First-principles data

With GGA-PBEsol, we obtain for O solutes at the symmetric Σ11 (113)[1-10] tilt boundary in fcc Rh (segregant areal density 1.19 nm^-2) (remark: the same calculation in r2SCAN missed its lab check) a segregation energy at the most favorable segregation site, referenced to the lowest-energy bulk Rh site (negative means segregation is favorable) of -0.71 eV.